First-principles data

At the r2SCAN meta-GGA level, the (110) surface of Nb5Ni4P4 [I4/m] (ending in Ni over NbNiP) shows a workfunction of 4.12 eV.
At the r2SCAN meta-GGA level, the (010) face of diopside-type CaGe2MgO6 (2 O termination above Ca) shows a surface energy of 0.98 J m⁻².
At the r2SCAN meta-GGA level, AsCo2LaN [Cmcm, #63] shows an E_f of -0.74 eV per atom.
According to r2SCAN+U, the (101) face of Ba2F6Ni [I4/mmm, #139] (half a plane of F termination above Ba, from the bulk band edges) has a conduction band minimum below the vacuum level of 2.20 eV.
According to r2SCAN+rVV10, PdSe5Ta2 [Cmcm, #63] has a nearest-neighbour Pd–Se distance of 2.49 Å and a nearest-neighbour Ta–Se distance of 2.57 Å.
According to r2SCAN+rVV10, LiPaPdS3 [Cmcm, #63] has a cell volume per atom of 20.1 Å³/atom.
According to HSE06 hybrid DFT, F on O's site next to Si on Hf's site in HfO2 [Pca21] (remark: some electrons of F_O–Si_Hf(-2) may be the host's own) has an E_b (F_O (q = 0) + Si_Hf (q = -2) -> (F_O–Si_Hf) (q = -2), > 0 is attractive) of 1.10 eV.
According to r2SCAN with HSE06 band edges, Zr_Bi in Bi12O20Sn [I23, #197] (in the growth that favours it most) has a charge-state +1 formation energy (E_F at the VB maximum) of -0.80 eV and a charge-state -1 formation energy (E_F at the VB maximum) of 4.47 eV.